Simulation summary

When As substituting for the C atom at a dangling-bond site (three Si back bonds) near the interface between SiO₂ and the polar faces of 4H-SiC (4H-SiC(0001̄) C-face/SiO₂, interface no. 2, 0.9 Å on the semiconductor side) is calculated with TASK (remark: one site in one model; shallow levels aren't counted), the stable charge state across the 4H-SiC band gap is 0.00 e.